First-principles data

Ba2In3GaO8 (P3, No. 143) was studied in HSE06+BSE, where its n at 589 nm including e–h interaction equals 2.133.

Within HSE06+BSE, SrCaZn4Al4N8 (P1, No. 1) is found to have a n at 589 nm including e–h interaction of 2.470.

Within HSE06+BSE, La2Sc3LuO9 (P3m1, No. 156) (on the lattice of La2Y3LuO9) is found to have a n at 589 nm including e–h interaction of 2.142.

ZrO2 (P42/nmc, No. 137) (+2.25% shear strain between [100] and [001]) was studied in HSE06+BSE, where its n at 589 nm including e–h interaction equals 2.335. In experiments on ZrO2 (tetragonal, P42/nmc), the refractive index is 2.05 (film, visible region, approximate).

LiYbO2 (I41/amd, No. 141) was studied in HSE06+BSE, where its n at 589 nm including e–h interaction equals 1.964.

GaBN2 (P3m1) was studied in G0W0+BSE, where its n at 589 nm including e–h interaction equals 2.371.

Within G0W0+BSE, ZnAl2O4 spinel (Fd-3m) (+2.4% biaxial strain in the (111) plane) is found to have a n at 589 nm including e–h interaction of 1.800. Measurements on unstrained ZnAl2O4 (spinel, Fd-3m) find a refractive index of 1.805 (at 589 nm, artificial).

LuHI2 (P63/mmc, No. 194) (+1.6% uniaxial strain along [11-20], other dimensions held) was studied in HSE06+BSE, where its n at 589 nm including e–h interaction equals 2.576.

H4Hg2N2BrCl (Pmm2, No. 25) (+2.4% biaxial strain in the (001) plane) was studied in HSE06+BSE, where its n at 589 nm including e–h interaction equals 2.139.

Ba3Sc4O9 (R-3) (-1% biaxial strain in the (0001) plane) was studied in HSE06+BSE, where its n at 589 nm including e–h interaction equals 2.173.

Within HSE06+BSE, Al6Se5S (P3m1, No. 156) (at 1 GPa) is found to have a n at 589 nm including e–h interaction of 2.901.

Within HSE06+BSE, NaLaZr2O6 (C2/c, No. 15) is found to have a n at 589 nm including e–h interaction of 1.954.